Simulation summary

Zr₂NiSi₂ (space group C2/m, #12), (010) surface plane, slab thickness = 7.7 Å by HSE06 (remark: doubtful: it includes the strain energy of another functional's geometry) => γ_surf 2.51 J m-2
LaPdGa₂Si (space group Imm2, #44), (100) surface plane, slab thickness = 8.4 Å by r²SCAN => γ_surf 1.19 J m-2
BaSr₂Mg₂In₂ (space group R-3m, #166), (11-20) surface plane, slab thickness = 7.8 Å by PET-MAD-S 1.6 (machine-learned potential) => γ_surf 0.62 J m-2
Rb₂LiAs (space group Cmcm, #63), (010) surface plane, slab thickness = 20.5 Å by PET-MAD-S 1.6+D3(BJ) (machine-learned potential) => γ_surf 0.62 J m-2
MgZrSn (space group P4/nmm, #129), (001) surface plane, slab thickness = 7.8 Å by HSE12 (remark: doubtful: it includes the strain energy of another functional's geometry) => γ_surf 1.29 J m-2
CoPTe (space group P2₁/c, #14), (110) surface plane, slab thickness = 12.2 Å by BLYP (remark: doubtful: it includes the strain energy of another functional's geometry) => γ_surf 0.57 J m-2
Hf₆ZnSn₂ (space group P-62m, #189), (10-10) surface plane, slab thickness = 6.6 Å by HSE06 (remark: doubtful: it includes the strain energy of another functional's geometry) => γ_surf 2.02 J m-2
low-temperature orthorhombic sodium cyanide (space group Pmmn, #59), (001) surface plane, slab thickness = 14.6 Å by MS1 (remark: doubtful: it includes the strain energy of another functional's geometry) => γ_surf 0.47 J m-2